Computed values

PET-OMAD-S (machine-learned potential) run on HfNbTi2C4 (Pmm2, #25) (remark: without LO-TO splitting) finished: highest phonon wavenumber at q = 0 (without LO–TO splitting) = 692 1/cm
SCAN+rVV10 run on YAg4In (F-43m, #216) finished: mean atomic volume = 19.5 Å³/atom
PET-OMat-S (machine-learned potential) run on Ti2VMoSi4 (Pmm2) finished: compression modulus = 155 GPa
TM run on Al4AsSbBi2 (P2/m) (remark: doubtful) finished: density of states N(E) averaged over approximately EF ± 0.2 eV = 0.498 states/eV per atom